Calculated properties

Compound, Space group, Case, Theory, Remark, ΔHf [eV/atom]
Ni2Pd2Pt2CoMn, "Pmmm, #47", periodic 1/1 multilayer, PET-OMat-S (machine-learned potential), -, -0.13
Hf2Ti2CN, I-4m2, 1 + 1 superlattice, DFT (LDA), -, -1.09
Cu2AgNi, "I4/mmm, #139", -, DFT (r2SCAN), doubtful: it includes the strain energy of another functional's geometry, 0.16
Na2Cs2TeS, "P2_1/m, #11", periodic 2/2 multilayer, DFT-PBE, -, -1.04
InNi2Sb, "Pmn2_1, #31", -, DFT (r2SCAN), doubtful: it includes the strain energy of another functional's geometry, -0.15
La4SbBi3, Pm-3m, -, rVV10, doubtful: it includes the strain energy of another functional's geometry, -1.09
WSeTe, -, atomically thin sheet, SevenNet-l3i5 (machine-learned potential), doubtful: it includes the strain energy of another functional's geometry, -0.31
Co6MoW, "P-6m2, #187", -, DFT-PBE, -, -0.08
Hg2SeTe, "P3m1, #156", -, MACE-MPA-0 (machine-learned potential), -, -0.19
Cr2Ti2CN3, "Cmmm, #65", periodic 1/1 multilayer, DFT-PBEsol, -, -1.05
VScSiGe, "P2_1, #4", periodic 2/2 multilayer, DFT (r2SCAN), doubtful: it includes the strain energy of another functional's geometry, -0.56
InCuO2, "P3m1, #156", -, DFT-PBE, -, -0.83